1. AlH(CH3)2(ads) → Al(CH3)2(ads) + H(ads) over Cp-precovered (2.4 per nm²) Al/Ni-terminated NiAl(110), periodic surface cell of 1.64 square nanometres: harmonic transition-state theory on RPBE//rev-vdW-DF2 (remark: the layer rearranges into a higher form than its reference, and a lower one may exist; the search may have missed a lower arrangement of the layer; any barrier to entering the layer is left out) log10(sr) at 300 °C, with sr the reactive sticking coefficient without blocking by the layer -1.5
2. AlNi3 (space group Pm-3m), N_{i}, NH3/H2 atmosphere at 1 bar per gas, in the absence of compound formation: DFT (r2SCAN) (remark: not checked against measurements; run without spin, though r2SCAN would give the crystal moments) log10 of the nitrogen solubility (atoms per host atom) at 100 °C -5.1, log10 of the nitrogen solubility (atoms per host atom) at 400 °C -2.6
3. one oxygen atom introduced into the amorphous Ta39Al14N47 structure, ensemble average over cells: DFT (r2SCAN) (remark: not checked against measurements; a most stable site has a host atom moved to another place, and a lower one may have been missed; the glass itself settled at a site, which makes this unsure; a learned potential made the glass) zero-point correction to the solution energy at the most stable site (from triplet O2 gas) 0.05 eV
4. amorphous In-Ga-Zn oxide (In:Ga:Zn = 2:3:1), O atom (bonded to 1 In and 2 Ga at 1.85 to 2.16 Å), defect-free, quenched sample 7: DFT (r2SCAN) (remark: such values missed their lab check; a learned potential made the glass) nuclear quadrupole coupling constant C_Q of ¹⁷O 5.42 MHz, EFG tensor asymmetry 0.21
5. the gas-phase dissociation BMe3(PMe3)⁺ → BMe3 + PMe3⁺: ωB97M-V//ωB97X-D3(BJ) (remark: not checked against measurements) D(0 K) 0.32 eV
6. dissociation step *Al(CH3)2F → *Al(CH3)F + *CH3 on the (100) facet of Rh: harmonic transition-state theory on r2SCAN+rVV10//rev-vdW-DF2 (remark: the same calculation in rev-vdW-DF2 missed its lab check on barriers; no saddle, as the path falls straight to the products; a reactant or product has no intact minimum) log10(k_rev/s⁻¹) at 300 °C, per site at unit coverages 0.5
7. amorphous Ga-Zn-O with Ga:Zn = 1:1, O atom (bonded to 2 Ga and 1 Zn at 1.81 to 1.97 Å), quenched, defect-free, sample ID 5: DFT (r2SCAN) (remark: such values missed their lab check; a learned potential made the glass) nuclear quadrupole coupling constant C_Q of ¹⁷O 3.98 MHz, EFG tensor asymmetry 0.37
8. first transition state in the aqueous cleavage of the Si-O bond of SiF3-OAl(OH)3⁻ (a cluster model of a silicate of Al) by acid hydrolysis with H3O⁺, 3 further explicit waters, etchant at 1 mol/L, associative path; at this point: Si-O forms and H transfer: B3LYP-D4/C-PCM length of the Si–O bond to the leaving group 1.610 Å, magnitude of the unstable-mode frequency 601 cm⁻¹, Si···O distance for the bond being formed 1.906 Å, ∠(incoming group···central atom–leaving group) 91 deg
9. amorphous In-Ga-Zn oxide (In:Ga:Zn = 3:1:1), O atom (bonded to 3 In and 1 Zn; 2.70 Å from the defect) at an O vacancy (charge 0; the missing O was bonded to 3 In; nearest metals In at 1.7 Å, In at 1.9 Å, In at 2.0 Å, In at 3.6 Å and Zn at 3.7 Å): DFT (r2SCAN) (remark: not checked against measurements; a learned potential made the glass; with the core hole its sign may differ) O 1s XPS binding energy shift (initial-state approximation) referenced to the mean of all O sites in the defect-free film 0.02 eV, initial-state O 1s core-level shift (CLS) from the same atom's binding energy in the pristine structure 0.11 eV
10. one Nb atom on free-standing monolayer 1H-WS2 with a vacancy of one W and all its six S neighbours: rev-vdW-DF2 on r2SCAN+rVV10 geometries (remark: not checked against measurements; the empty opening is metastable; leaving the opening costs more) penetration barrier through the sheet from the landing site 0.25 eV
11. amorphous indium gallium zinc oxide with an atomic ratio of In:Ga:Zn = 1:1:4, In atom (bonded to 5 O; to 6 O without the defect; 2.78 Å from the defect) at an O vacancy holding two H (charge 0; as two H on metals; the missing O was bonded to 2 In and 2 Zn; nearest metals In at 2.0 Å, Zn at 2.1 Å, Zn at 2.2 Å, In at 2.9 Å and Ga at 3.1 Å): DFT (r2SCAN) (remark: not checked against measurements; a learned potential made the glass; with the core hole its sign may differ) In 1s XPS binding energy shift (initial-state approximation) referenced to the mean of all In sites in the defect-free film 0.07 eV, initial-state In 1s core-level shift (CLS) from the same atom's binding energy in the pristine structure 0.27 eV
12. Y-doped wurtzite AlN with Y on 8.33% of cation sites, (0001) film, 0% biaxial strain, Al44Y4N48 SQS cell, homogeneous polarization switching via the h-BN-like structure: DFT (PBEsol) (remark: not checked against measurements) switching barrier Eb 366.5 meV per formula unit, relative energy of the reversed state (initial state = 0, dopants not redistributed) 0.4 meV per formula unit
13. CH3O on CO-precovered Ru(0001) (9.8 CO/nm²), periodic surface cell of 1.02 square nanometres: optB88-vdW//rev-vdW-DF2 (remark: the same calculation in rev-vdW-DF2 missed its lab check on clean surfaces) formation energy (gas-phase references: CH4, H2O, H2) 0.12 eV, shift in adsorption energy vs. the clean surface (positive if weaker) -0.16 eV
14. the reaction SiH3CH3* → SiH2CH3* + H* on Si-terminated TaSi2(10-12) precovered with 7.9 CH3 per nm², 1.53 nm² cell: rev-vdW-DF2 (remark: this method missed its lab check on clean surfaces' barriers; the surface itself rearranges; the layer rearranges into a lower form than its reference; an adsorbed state may be short-lived; the layer has a lower arrangement that the search missed; counts from the reactant's rearranged layer; the top may be too high, as its layer is in a higher form than the reactant's; only an estimate, as no saddle converged) activation barrier relative to the adsorbed reactant 0.23 eV
15. amorphous Ga-Zn oxide (Ga:Zn = 2:1), O atom (bonded to 3 Ga; 3.51 Å from the defect) at an O vacancy holding one H (charge -1; as H on metal; the missing O was bonded to 3 Ga; nearest metals Ga at 1.7 Å, Ga at 1.8 Å, Ga at 2.2 Å, Zn at 2.9 Å and Ga at 3.1 Å): HSE06 on r2SCAN geometries (remark: such values missed their lab check; a learned potential made the glass; metals trap two of the electrons) nuclear quadrupole coupling constant C_Q of ¹⁷O 6.08 MHz
16. GaSb (F-43m) at a substitutional Te doping level of 2.7×10²⁰ cm⁻³ (Sb-site dopant fraction x = 1.56%), neutral dopants in a periodic supercell, lattice constants fixed at the undoped r2SCAN+rVV10 values, without SOC: DFT (r2SCAN) (remark: not checked against measurements; the sampled k-points may miss some valleys) EF relative to the CB edge (undoped host, equal number of excess electrons, jellium countercharge) 0.422 eV